{"formula": "K3Cd2Cl7", "sg": "I4/mmm", "xc": "r2SCAN", "mean electronic dielectric constant ε∞": 2.750, "orientationally averaged refractive index in the long-wavelength limit": 1.658, "Δn (ne − no)": -0.017}
{"formula": "K7TaO6", "sg": "R3", "xc": "optB88-vdW", "formation enthalpy [eV atom⁻¹]": -2.00}
{"formula": "In6NbSbTe4", "sg": "C2/m", "xc": "r2SCAN", "mean atomic volume [Å³ per atom]": 29.1}
{"formula": "CaZrBi2", "sg": "R-3m", "xc": "PET-OMat-S (machine-learned potential)", "bulk modulus B [GPa]": 48}
{"formula": "KRbNa2Se2", "sg": "P4mm", "xc": "TASK", "electron effective mass [mₑ]": 0.35}
{"formula": "Ba2Mg", "sg": "I4/mmm", "case": "on the lattice of Ba2Al", "xc": "PBEsol", "electronic density of states near the Fermi level (within about 0.2 eV) [states/eV per atom]": 1.367, "average Fermi velocity [10⁵ m/s]": 3.126, "free-carrier plasma energy averaged over all directions [eV]": 3.394, "bare in-plane plasma frequency ωp,ab [eV]": 3.743, "orientation-averaged ρλ product [10⁻¹⁶ Ω m²]": 15.70, "ρ0λ within the basal plane [10⁻¹⁶ Ω m²]": 13.19}
{"formula": "Ta2MoZn", "sg": "P4/mmm", "xc": "PET-MAD-S 1.6 (machine-learned potential)", "bulk modulus B [GPa]": 180}
{"formula": "PbLaS2F", "sg": "P4/nmm", "xc": "PET-MAD-S 1.6 (machine-learned potential)", "mean atomic volume [Å³ per atom]": 24.3}
{"formula": "Be2Sn2P3As", "sg": "C2", "case": "+1.2% biaxial strain in the (001) plane", "xc": "PBEsol", "remark": "doubtful", "static εr": 13.9}
{"formula": "L12 Ni3Fe", "case": "+2.4% (001) biaxial strain", "xc": "optB88-vdW", "net magnetic moment μ [μ_B/atom]": 1.16, "experimental value": "unstrained Ni3Fe (Cu3Au type, Pm-3m): saturation moment per atom 1.2 μB (ordered, approximate)"}
{"formula": "Co2NiGe2", "sg": "R3m", "xc": "LDA", "mean atomic volume [Å³ per atom]": 11.4}
{"formula": "ordered In0.5Al0.5N", "sg": "P3m1", "case": "+1.5% strain along the [0001] axis, no transverse cell relaxation", "xc": "r2SCAN", "avg. NN distance rNN [Å]": 1.982, "shortest In–neighbor distance in the first coordination shell [Å]": 2.104, "distance from indium to the furthest atom in its first coordination sphere [Å]": 2.216}